First-principles data

Calculations on the neutral point defect V_N in Zr5N2 in P-1, triclinic (calculated in a cell of 28 atoms) with HISS yield a density of states within about 0.4 eV of the Fermi energy of 0.466 states/eV per atom. With r²SCAN+D3(BJ)-ATM, we obtain for the point defect Lu_Y (next to 3 S and 3 Se) in Y8CSe3S4 in R-3m, rhombohedral (substitution level 1/16) a density of states within about 0.4 eV of the Fermi energy of 0.329 states/eV per atom. Calculations on the (110) surface of TaFe in Pm-3m, cubic (10.7 Å thick film) with r2SCAN meta-GGA yield a calculated bandgap of 0.00 eV. With TASK, we obtain for AlMg2SbO6 in R3, rhombohedral a hole effective mass (harmonic mean over directions) of 2.141 m_e. Calculations on the (001) surface of V2MoO6 in P42/mnm (16.5 Å film) with HSEsol yield a net magnetic moment μ of 0.44 μB per atom. With SG4, we obtain for the point defect Ga_Au in AuCu in Pmma, orthorhombic (substitution level 1/16) (remark: doubtful: it includes the strain energy of another functional's geometry) a substitution energy of -0.38 eV. With HSE06 hybrid DFT, we obtain for the point defect Bi_Ge in orthorhombic germanium monosulfide in Pnma, orthorhombic (substitution level 1/16) (remark: doubtful: it includes the strain energy of another functional's geometry) a substitution energy of 1.06 eV. Calculations on the point defect Ag_Pt (site 3 of 3) in Y2Pt3Pd3 in Pmmm, orthorhombic (substitution level 1/12) with rev-vdW-DF2 (remark: doubtful: it includes the strain energy of another functional's geometry) yield a substitution energy of 0.64 eV.